When In2ScAlAs4 [R3m] is calculated with TASK, the computed band gap is 1.7 eV.
We ran DFT-PBEsol on pseudobrookite-type TiAl2O5 ((100) in-plane biaxial strain of +0.75%) and found that its elastic strain energy is 0.976 meV/atom and its average in-plane stress (tensile positive) is 2.027 GPa.
We ran PET-OMAD-S (machine-learned potential) on Ga2Zn2ScY [P-3m1] and found that its lowest optical phonon frequency at Γ (imaginary shown as negative) is -68.68 cm-1.
When In3Hg3As2PSe3 [Cm] ((010) in-plane biaxial strain of +4.5%) is calculated with DFT-r2SCAN, the largest P–ligand distance in the first coordination shell is 2.641 Å and the lattice strain Δd/d_0 of the (010) planes is -3.265 %.
We ran r2SCAN+SOC on GaRhIrSc [I-4m2] and found that its average DOS within approximately ±0.4 eV of the Fermi level is 0.228 states/eV per atom.
When CuIr3Sr2 [R-3m] is calculated with DFT-r2SCAN (remark: doubtful), the bulk resistivity at room temperature is 144 μΩ·cm.
When Zn3PbSe4 [P-43m] is calculated with optB88-vdW, the C11 is 58.00 GPa and the C12 is 41.02 GPa.
When GaIn4YN6 [C2/m] is calculated with PET-OMAD-S (machine-learned potential), the lowest optical phonon frequency at Γ (imaginary shown as negative) is -46.41 cm-1.